## Ba4ScBi3O12 (Im-3m), Pb substituting for Bi (Pb_Bi), substituted fraction x = 1/6
HSE06 results
remark: doubtful: the cells may differ in a second way, such as a distortion that only some of them made, so their differences needn't come from the stated change
density of states within about 0.4 eV of the Fermi level: 0.085 states/eV per atom

## Ba2BiSbO6 (C2/m)
HSE06 results
shortest distance between two atoms: 1.996 Å

## Y8Bi3SbTe4 (R-3m), neutral vacant Te site (Va_Te) (site 1 of 2), vs. pure elements, 32 atoms/cell
LDA results
remark: doubtful: it includes the strain energy of another functional's geometry
defect formation energy: 4.27 eV

## AuHgS (C2/m)
MACE-MPA-0 (machine-learned potential) results
volume: 26.5 Å³ per atom

## ZrVSnSe6 (Cm), sheet, 1 layer
rVV10 results
remark: doubtful
spin polarisation near the Fermi level: 52.58 %

## MoAl12 (Im-3), Ni substituting for Al (Ni_Al), 8.33% Ni substitution
r2SCAN results
density of states within about 0.4 eV of the Fermi level: 0.463 states/eV per atom

## Sc2GaSn3 (I41/amd), (101) slab, 8.2 Å thick film
r²SCAN+D3(BJ) results
work function: 3.70 eV

## GaAl3As4 (I-42m), Si substituting for Al (site 1 of 2), 1 in 15
BLYP results
remark: doubtful: it includes the strain energy of another functional's geometry
substitution energy: 2.61 eV

## BaRh2Sb (R-3m)
r²SCAN+rVV10 results
energy of formation: -0.60 eV per atom

## CoNi3Al3 (Imm2)
EAM (force field) results
remark: doubtful: it relaxed to a cell whose proportions differ from the given one's by over 8%
shear modulus (Hill average): 30.83 GPa
Young's modulus (Hill average): 81.44 GPa
Poisson's ratio (Hill average): 0.321
longitudinal speed of sound in a polycrystal: 4.563 km/s
transverse speed of sound in a polycrystal: 2.344 km/s
elastic Debye temperature: 329.4 K

## Hf2ZrNi2Pd2As4 (Fmm2)
HSE06 results
energy of mixing from Hf2ZrNi4As4 and Hf2ZrPd4As4 in the I-42m structure: 9.138 meV/atom

## CoPt3 (Pm-3m)
PBEsol+DMFT results
largest lasting moment of a d shell in the paramagnet: 1.673 μB
largest instantaneous moment of a d shell: 1.951 μB